DFT results

[HISS] Si dangling bond (backed by two O and one Si) with added Br near the interface of SiO2 on Si0.75Ge0.25(110) strained to Si, a-SiO2 side of interface 1, d = 1.4 Å (remark: one site in one model; shallow levels aren't counted; a lower structure may be missing): thermodynamically stable charge state for all Fermi levels in the Si0.75Ge0.25 gap = 0.00 e